Calculated properties

1. cubic Eu<sub>3</sub>CdO (Pm-3m): r2SCAN+rVV10 europium electric field gradient (V<sub>zz</sub>) -20.2 ×10²¹ V/m², electric field gradient asymmetry η at the europium nucleus 0.00, Eu quadrupolar coupling constant C<sub>Q</sub> (absolute value) 441 MHz, Eu NQR frequency ν<sub>NQR</sub> (highest line) 132 MHz, cadmium electric field gradient (V<sub>zz</sub>) 0.00 ×10²¹ V/m², oxygen electric field gradient (V<sub>zz</sub>) 0.00 ×10²¹ V/m²